Simulation summary

According to r2SCAN+rVV10, the tetragonal CdSnBi2(111) surface (space group No. 122) has a surface energy per unit area of 0.51 J m⁻².